DFT results

Compound  System  Method  Remark  Core-electron binding energy shift ΔCEBE of In 3d from the In mean in the defect-free film [eV]
low-density a-InGaZnO₄ (ρ = 4.75 g/cm³)  In atom (with a share of the trapped electrons; neighbours O at 2.17 and 2.26 Å; nearest metal Zn at 3.33 Å; 3.12 Å from the defect) at interstitial H (charge -1; as a hydroxyl; nearest metals Ga at 2.5 Å, Zn at 2.7 Å, In at 2.8 Å, In at 3.1 Å and In at 3.1 Å)  LAK ΔSCF on r2SCAN geometries  not checked against measurements; a learned potential made the glass; metals trap two of the electrons, and in HSE06 such forms are almost never as stable as charge +1; includes a lasting rearrangement of the glass; without the cell's charged background, about 0.2 eV higher per unit of positive charge  -0.61